DFT results

According to DFT-HSE06, a neutral Ga vacancy (site 3 of 4) in InGa4NAs4 (Cm) (30-atom cell) (remark: doubtful: the moment doesn't fit the electron count, so bands are partly filled on this k-mesh) has a computed electronic gap between occupied and empty levels of 0.000 eV, a net magnetic moment of the simulation cell (spin only) of 1.5 μ_B and a largest local spin magnetic moment μ_spin of 0.138 μ_B.
At the rev-vdW-DF2 level, thallium substituting for aluminum (Tl_Al) in RuAl2 (Fddd, No. 70) (6.25% Tl doping) shows a computed electronic gap between occupied and empty levels of 0.059 eV.
At the DFT-HSE06 level, silicon substituting for arsenic (Si_As) in LiSeAsS (Cm, No. 8) (sublattice concentration 1/8) shows a computed electronic gap between occupied and empty levels of 0.000 eV.
At the PBEsol+D3(BJ) level, a neutral sulfur-on-bismuth antisite defect (S_Bi) (3-fold site) in a sheet of ordered BiSbS1.5Se1.5 (cell size N_atoms = 30) shows a computed electronic gap between occupied and empty levels of 0.345 eV.
At the DFT-HSE06 level, a neutral gallium monovacancy (V_Ga) (next to 2 As and 2 Sb) in ordered In0.4Ga0.6As0.8Sb0.2 (Cm, No. 8) (cell size N_atoms = 30) shows a computed electronic gap between occupied and empty levels of 0.000 eV.
According to N12, Sc substituting for Ca in Ba2CaAl2P4 (P-1) (1 in 4) has a computed electronic gap between occupied and empty levels of 0.000 eV.
According to DD-RSH-CAM, a neutral sulfur monovacancy (V_S) (site 6 of 8) in ordered Hf0.5Zr0.25Ti0.25S2 (P3m1, No. 156) (cell size N_atoms = 36) has a computed electronic gap between occupied and empty levels of 0.307 eV, a net magnetic moment of the simulation cell (spin only) of 2 μ_B and a largest local spin magnetic moment μ_spin of 0.546 μ_B.
According to DFT-PBEsol, Cu substituting for Mg in Mg2InSbN4 (Pmn21) (1 in 8) has a computed electronic gap between occupied and empty levels of 0.000 eV.
According to DFT-HSE06, a neutral Sb-on-Ga antisite (site 5 of 8) in Ga8PAs4Sb3 (Cm) (32-atom cell) has a computed electronic gap between occupied and empty levels of 0.162 eV, a net magnetic moment of the simulation cell (spin only) of 0.000 μ_B and a largest local spin magnetic moment μ_spin of 0.000 μ_B.
According to DFT-r2SCAN, a neutral germanium monovacancy (V_Ge) (site 3 of 7) in ordered Si0.5Ge0.5 (P1, No. 1) (cell size N_atoms = 28) (remark: doubtful: the moment doesn't fit the electron count, so bands are partly filled on this k-mesh) has a computed electronic gap between occupied and empty levels of 0.000 eV.
At the DFT-HSE06 level, a neutral Ga interstitial in InGa2Al3P6 (P-4m2) (24-atom cell) shows a computed electronic gap between occupied and empty levels of 0.000 eV.
According to DFT-HSE06, barium substituting for potassium (Ba_K) in KTlTe5 (Cm, No. 8) (sublattice concentration 1/4) has a computed electronic gap between occupied and empty levels of 0.000 eV.
According to DFT-PBEsol, a neutral oxygen monovacancy (V_O) (6-fold site) in Ba3Er2O5Cl2 (I4/mmm, No. 139) (cell size N_atoms = 24) has a computed electronic gap between occupied and empty levels of 0.000 eV.
According to DFT-HSE06, fluorine substituting for oxygen (F_O) (site 2 of 2) in Ca5CoO6 (C2/m, No. 12) (sublattice concentration 1/18) has a computed electronic gap between occupied and empty levels of 1.063 eV, a net magnetic moment of the simulation cell (spin only) of 8 μ_B and a largest local spin magnetic moment μ_spin of 2.744 μ_B.
According to DD-RSH-CAM, sulfur substituting for oxygen (S_O) (2-fold site) in H8CdCuO4Cl4 (P-1, No. 2) (sublattice concentration 1/8) has a computed electronic gap between occupied and empty levels of 6.067 eV, a net magnetic moment of the simulation cell (spin only) of 2 μ_B and a largest local spin magnetic moment μ_spin of 0.864 μ_B.
According to DFT-HSE06, gallium substituting for cobalt (Ga_Co) in NbCoCuIn (F-43m, No. 216) (sublattice concentration 1/8) has a computed electronic gap between occupied and empty levels of 0.000 eV.